First-principles data

## Li3Ti3Ir3Sn2Si in Imm2
mBEEF results
energy of mixing ΔE_mix (reference states: LiTiIrSn and LiTiIrSi, both in space group F-43m): 7.140 meV/atom